Computed values

β-Si$_{3}$N$_{4}$, defect pair of Hf replacing Si and Mg replacing Si (HfSi–MgSi), charge -2, C1 but nearly Cs symmetry, local vibrational mode: the highest of 4, mostly of atoms other than the defect's Mg | RPBE at r²SCAN's lattice | harmonic frequency 1213 cm⁻¹
diamond cubic Si in Fd-3m, O on Si's site, charge -1, C2v symmetry, local vibrational mode: the 2nd highest of 2, mostly of atoms other than the defect's O | r2SCAN | harmonic frequency 556 cm⁻¹ | vibrational wavenumber in the harmonic approximation using a cell with 64 sites and a single k point 550 cm⁻¹ | harmonic frequency ω with the defect oxygen atom labeled as ¹⁸O instead of ¹⁶O 554 cm⁻¹
HfO2 in Pca21, Si on Hf's site next to interstitial H, charge +1, C1 symmetry, local vibrational mode: the 2nd highest of 2, a bend or wag of H across its bond to O | r2SCAN | harmonic frequency 1211 cm⁻¹ | harmonic wavenumber with deuterium substituted for the hydrogen atom of the defect 892 cm⁻¹ | ω$_{harm}$ (¹⁶O→¹⁸O, one O at 0.98 Å from defect H) 1207 cm⁻¹
amorphous SiO$_{2}$ with 4.1 OH/nm², band of the O-H stretch of hydrogen-bonded OH bonded to Si (the 2nd highest in wavenumber of 3 such; one mode per cell) at the reacting site after the step O-H* + SiMe2(NMe2)2 → O-SiMe(NMe2)2* + CH4, cell area 1.5 nm² | rev-vdW-DF2 (remark: such values missed their lab check in r2SCAN+rVV10; one small patch, and a learned potential made the glass; the product may have lower forms) | harmonic vibrational frequency 3189 cm⁻¹
H-terminated 4H-SiC(000$\bar{1}$) with bilayer steps, band of the antisymmetric deformation of SiH3 bonded to Si (2 modes per cell) at the reacting site after the step SiH2(g) + H* → SiH3* (at a surface Si atom at a step's edge; with very narrow terraces), cell area 2.6 nm² | PBEsol (remark: the product may have lower forms) | intensity-weighted band centre (harmonic) 893 cm⁻¹
α-Al$_{2}$O$_{3}$ in R$\bar{3}$c, No. 167, defect pair of C replacing Al and an O interstitial (C$_{\mathrm{Al}}$–O$_{\mathrm{i}}$), charge -3, C1 symmetry, local vibrational mode: the 2nd highest of 3, mainly a stretch of O-C | HSE06 at r²SCAN's lattice (remark: its lab check passed, but had no case like this) | harmonic frequency 1597 cm⁻¹
zinc-blende GaP in F$\bar{4}$3m, No. 216, P interstitial (P$_{\mathrm{i}}$), charge +1, Cs symmetry, local vibrational mode: the 6th highest of 6 found about its light atoms, mostly of atoms other than the defect's P, in a phonon gap | r2SCAN (remark: its lab check passed, but had no case like this; further local modes may be missing) | harmonic frequency 302 cm⁻¹
InGaZnO4 in P2/m, Li on Zn's site next to N on O's site, Ga and Zn ordered in rows, charge +3, C1 symmetry, local vibrational mode: the 3rd highest of 3 found about its light atoms, mainly a stretch of O-Li | HSE06 at r²SCAN's lattice (remark: its lab check passed, but had no case like this; further local modes may be missing; may lie within the host's longitudinal optical band) | harmonic frequency 749 cm⁻¹
(OH + H)/Ge(100)-(2×1) with one pair on every dimer and all pairs oriented alike along the row, band of the Ge-H stretch of GeH bonded to three Ge (4 modes per cell), cell area 1.3 nm² | r²SCAN+rVV10 | intensity-weighted band centre (harmonic) 2072 cm⁻¹ | anharmonic frequency (Morse estimate) 1991 cm⁻¹ | harmonic frequency with H replaced by D 1475 cm⁻¹